Computed values

orthorhombic In3AlAsP3 (No. 25) was studied in r2SCAN0+SOC, where its calculated band gap equals 2.65 eV.
rhombohedral MgCdS2 (No. 166) was studied in hybrid DFT (HSE06), where its calculated smallest direct gap equals 2.584 eV.
Within hybrid DFT (HSE06), Hf2TiRh3Ni2B (Amm2) is found to have a calculated band gap of 0.00 eV.
orthorhombic CdZn7Se2Te6 (No. 25) (under biaxial strain of +0.8% in the (010) plane) was studied in DFT (r2SCAN), where its lattice constant a equals 4.320 Å, its lattice constant b equals 8.536 Å, its lattice constant c equals 12.19 Å, its density equals 5.518 g/cm³, its mean distance to the nearest neighbour equals 2.603 Å and its shortest distance from Cd to its first shell of neighbours equals 2.790 Å.
Within DFT (r2SCAN), In2Al2As3P (R3m) is found to have a calculated band gap of 1.21 eV.
Within hybrid DFT (HSE06), monoclinic K3NaN4Cl2 (No. 8) is found to have a volume of 22.5 Å³ per atom.
Within DFT (PBEsol), cubic MnAl4 (No. 229) is found to have a density of states within about 0.4 eV of the Fermi level of 0.548 states/eV per atom, a highest zone-centre vibration of the computed cell of 441.7 cm⁻¹ and a largest spin moment on one atom of 0.870 μB.
Within DFT (PBEsol), orthorhombic Ta5NbN6 (No. 44) is found to have a bulk modulus of 328 GPa.
orthorhombic Pb2Mg2S3Se (No. 25) was studied in AM05, where its calculated smallest direct gap equals 0.866 eV.
rhombohedral Lu6SeS12 (No. 148) was studied in hybrid DFT (HSE06), where its calculated band gap equals 0.00 eV.
Within DFT (r2SCAN), orthorhombic TaWMo2P4 (No. 25) is found to have a volume of 14.8 Å³ per atom.
Within DFT (r2SCAN), hexagonal ZrNbAl (No. 194) is found to have a density of states within about 0.2 eV of the Fermi level of 0.412 states/eV per atom.